We ran PET-OMat-S (machine-learned potential) on MnFe7B8 (Cm) and found that its polycrystalline shear modulus in the Voigt-Reuss-Hill approximation is 146.8 GPa, its Hill-averaged Young's modulus is 367.7 GPa, its highest Gamma-point phonon wavenumber of the calculated cell is 760.0 1/cm, its alloy formation enthalpy from the Pnma parent compounds MnB and FeB is 2.269 meV atom⁻¹, its Poisson's ratio (Voigt–Reuss–Hill average) is 0.252 and its longitudinal wave velocity of the polycrystalline aggregate is 8.024 km s⁻¹.

We ran r²SCAN on a germanium-on-aluminum substitution (GeAl) in Cu2ZnAlSe4 (I-42m) (sublattice concentration 1/4) and found that its substitution energy is 1.50 eV.

When a (110)-oriented HfRuFeGa surface (F-43m) (8.6 Å thick) is calculated with SOGGA, the total magnetic moment per atom is 0.32 μB/atom.

When TiCoGe (P63mc) is calculated with HSE, the calculated energy band gap is 0.00 eV.

When a (110)-oriented Mg3BN3 surface (P4/mmm) (6.5 Å thick) is calculated with GGA-PBEsol, the E_vac − E_VBM is 3.92 eV.

We ran HSE on an arsenic-on-oxygen substitution (AsO) (site 2 of 4) in Ti3SnO8 (P2) (sublattice concentration 1/16) and found that its substitution energy is 7.99 eV.

We ran MS1 on Mg8Ag6AlGa (I4/mmm) and found that its D(E) averaged from about 0.4 eV below to about 0.4 eV above EF is 0.292 states/eV per atom.

We ran rVV10 on a phosphorus-on-selenium substitution (PSe) (site 6 of 6) in InGa3TeSe3 (P1) (sublattice concentration 1/12) and found that its lattice constant a is 4.014 angstrom, its cell parameter along the b axis is 6.927 angstrom, its unit-cell edge length c is 16.53 angstrom, its average bond length at the dopant site (3 nearest neighbors) is 2.528 angstrom and its per-atom volume change ΔV/V0 is -1.304 %.